Calculated properties

Crystal & Symmetry & System & experimental value & Theory & Remark & Result \\
\hline
Pd3MgCa2As4 & No. 115 & - & - & HSE06 hybrid DFT & - & density of states within about 0.4 eV of the Fermi energy 0.302 states/eV per atom \\
Co3CdN & Pm-3m & - & - & r2SCAN meta-GGA & doubtful & density of states within about 0.4 eV of the Fermi energy 0.583 states/eV per atom \\
Sn3Cu2AuNi6 & No. 139 & neutral interstitial hydrogen, supercell of 24 atoms & - & DFT (PBEsol) & - & density of states within about 0.4 eV of the Fermi energy 0.523 states/eV per atom \\
Zr6MnSn2 & P-62m & neutral Zr-on-Sn antisite, 27-atom cell & - & DFT (PBEsol) & - & density of states within about 0.4 eV of the Fermi energy 1.072 states/eV per atom \\
damiaoite (In2Pt) & - & arsenic substituting for platinum, 1-in-8 replacement & - & DFT-LDA & - & density of states within about 0.4 eV of the Fermi energy 0.348 states/eV per atom \\
CrVB2 & No. 38 & - & - & LAK & - & density of states within about 0.4 eV of the Fermi energy 0.479 states/eV per atom \\
PdCo & No. 11 & - & PdCo (phase not stated): ordered moment = 2 μB (for Co, neutron diffraction) & r2SCAN meta-GGA & - & density of states within about 0.4 eV of the Fermi energy 0.845 states/eV per atom; spin polarization ratio near the Fermi energy -72.30 %; largest atomic spin magnetic moment 2.122 μB \\
Y3Mg8Ca & No. 156 & lanthanum substituting for yttrium (next to 3 Ca, 12 Mg and 1 Y), 1-in-9 replacement & - & BLYP & - & density of states within about 0.4 eV of the Fermi energy 0.993 states/eV per atom \\
In3PdPt12 & No. 123 & neutral vacant indium site (site 2 of 2), supercell of 32 atoms & - & r2SCAN meta-GGA & - & density of states within about 0.4 eV of the Fermi energy 0.843 states/eV per atom \\
PdRuZr4 & No. 123 & - & - & optB88-vdW & - & density of states within about 0.4 eV of the Fermi energy 0.807 states/eV per atom \\
Y6Si2SbTe3 & No. 2 & neutral vacant tellurium site (site 2 of 2), supercell of 36 atoms & - & r2SCAN+SOC & - & density of states within about 0.4 eV of the Fermi energy 0.309 states/eV per atom \\
Mg3TiRh4 & P4/mmm & Cu substituting for Rh, 1 in 16 & - & DFT-LDA & - & density of states within about 0.4 eV of the Fermi energy 0.358 states/eV per atom \\
BiIn3Au12 & No. 38 & neutral native indium interstitial, supercell of 32 atoms & - & r2SCAN+SOC & - & density of states within about 0.4 eV of the Fermi energy 0.277 states/eV per atom \\
Ga6Zr10C & No. 162 & titanium substituting for zirconium (site 3 of 3), Ti doping level: 10% & - & r2SCAN+SOC & - & density of states within about 0.4 eV of the Fermi energy 0.754 states/eV per atom \\
dicalcium cuprate & No. 71 & yttrium substituting for calcium, Y doping level: 25% & - & HSEsol & - & density of states within about 0.4 eV of the Fermi energy 0.193 states/eV per atom \\
AuPt & No. 166 & nickel substituting for platinum, 1-in-16 replacement & - & DFT-LDA & - & density of states within about 0.4 eV of the Fermi energy 0.758 states/eV per atom \\
Ta7Mo & Im-3m & neutral Ta vacancy (next to 8 Ta), 32-atom cell & - & DFT (PBEsol) & - & density of states within about 0.4 eV of the Fermi energy 1.132 states/eV per atom \\
Ir5Sc2P2 & No. 123 & neutral native iridium interstitial, supercell of 36 atoms & - & r2SCAN meta-GGA & - & density of states within about 0.4 eV of the Fermi energy 0.336 states/eV per atom \\
Cu3Pd7 & No. 12 & - & - & HSE06 hybrid DFT & - & density of states within about 0.4 eV of the Fermi energy 0.604 states/eV per atom \\
SnNb6S8 & No. 147 & neutral interstitial oxygen, supercell of 30 atoms & - & HISS & - & density of states within about 0.4 eV of the Fermi energy 0.105 states/eV per atom \\
L12 Pt3Fe & No. 221 & scandium substituting for platinum, Sc doping level: 16.7% & - & HSE06 hybrid DFT & not the ground state & density of states within about 0.4 eV of the Fermi energy 0.330 states/eV per atom; spin polarization ratio near the Fermi energy -7.97 %; net spin magnetic moment per cell 7.699 μB; largest atomic spin magnetic moment 3.497 μB \\
L12 Pt3Ti & No. 221 & - & - & r2SCAN+rVV10 & - & density of states within about 0.4 eV of the Fermi energy 0.668 states/eV per atom \\
Bi2AuY & No. 12 & neutral vacant gold site, supercell of 32 atoms & - & DFT (PBEsol) & - & density of states within about 0.4 eV of the Fermi energy 0.465 states/eV per atom \\
Sn3Pt2 & No. 194 & vanadium substituting for tin (6-fold site), V doping level: 16.7% & - & r2SCAN meta-GGA & - & density of states within about 0.4 eV of the Fermi energy 0.489 states/eV per atom; spin polarization ratio near the Fermi energy 13.11 %; net spin magnetic moment per cell 2.13 μB; largest atomic spin magnetic moment 2.371 μB \\
NiPdRu2Si4 & No. 6 & - & - & DFT (PBEsol) & - & density of states within about 0.4 eV of the Fermi energy 0.317 states/eV per atom \\
W3TaS6Se2 & No. 25 & arsenic substituting for selenium, 1-in-4 replacement & - & rev-vdW-DF2 & - & density of states within about 0.4 eV of the Fermi energy 0.304 states/eV per atom \\
ZrScPSe & No. 160 & neutral vacant selenium site, supercell of 52 atoms & - & r2SCAN+D3(BJ) & - & density of states within about 0.4 eV of the Fermi energy 0.360 states/eV per atom \\
CsCl-type RuSi & Pm-3m & In substituting for Ru, 1 in 16 & - & AM05 & - & density of states within about 0.4 eV of the Fermi energy 0.280 states/eV per atom \\
NiSrSi2 & No. 166 & - & - & vdW-DF2 & - & density of states within about 0.4 eV of the Fermi energy 0.353 states/eV per atom \\
Zn2Ca5Sb & No. 69 & neutral vacant zinc site (site 1 of 2), supercell of 32 atoms & - & DFT-LDA & - & density of states within about 0.4 eV of the Fermi energy 0.848 states/eV per atom \\
Y3Se2 & No. 166 & neutral vacant yttrium site (6-fold site), supercell of 35 atoms & - & rMS-RPBEl & - & density of states within about 0.4 eV of the Fermi energy 0.814 states/eV per atom \\
W4NbTa & No. 164 & - & - & r2SCAN+SOC & - & density of states within about 0.4 eV of the Fermi energy 0.475 states/eV per atom \\